DFT results

Calculations on zinc substituting for iron (Zn$_\text{Fe}$) (11-fold site) in Fe$_6$MgP$_4$ (P$\bar{6}$m2) (8.33% Zn) with DFT (r2SCAN) (remark: doubtful) yield a lattice constant a of 6.723 Å, a lattice constant c of 3.380 Å, a mean distance from the doped site to its 11 nearest neighbours of 2.575 Å and a change in volume per atom of 8.723 %.